Calculated properties

Calculations on hole carriers in ZnS (zinc monosulfide) (space group P3m1, No. 156) with r2SCAN + SOC yield a Seebeck coefficient α for a doping density of 1e+18/cm³ at 600 K of 663 uV/K, a Seebeck coefficient α for a doping density of 1e+19/cm³ at 600 K of 466 uV/K, a Seebeck coefficient α for a doping density of 1e+20/cm³ at 600 K of 274 uV/K and a Seebeck coefficient α for a doping density of 1e+21/cm³ at 600 K of 114 uV/K.